Simulation summary

With r2SCAN meta-GGA, we obtain for KHg2TaF6 in Fm-3m, No. 225 a magnetic moment of 0.00 μ_B/atom.
With r2SCAN+rVV10, we obtain for NaLaS2 in I41/amd, No. 141 a magnetic moment of 0.00 μ_B/atom.
With r2SCAN meta-GGA, we obtain for Ba2LaInSe5 in Cmc21, No. 36 a magnetic moment of 0.00 μ_B/atom.
Calculations on Cr3Hf4S8 in C2/m with r2SCAN meta-GGA yield a magnetic moment of 0.78 μ_B/atom.
With r2SCAN meta-GGA, we obtain for Y2Ni2Si in Immm, No. 71 a magnetic moment of 0.00 μ_B/atom.
With DFT (PBE), we obtain for TaMo2Ge3Si3 in P4/nmm, No. 129 a magnetic moment of 0.00 μ_B/atom.
Calculations on ZnBe2N2 in I4/mmm, No. 139 with r2SCAN meta-GGA yield a magnetic moment of 0.00 μ_B/atom.
With DFT (PBE), we obtain for NdMn2Si2 in I4/mmm (remark: 4f moments left out) a magnetic moment of 0.00 μ_B/atom. As measured, NdMn2Si2 (I4/mmm) has a saturation moment per atom of 1.03 μB (ThCr2Si2 type, powder, 4.2 K, at 20 kOe, Faraday method).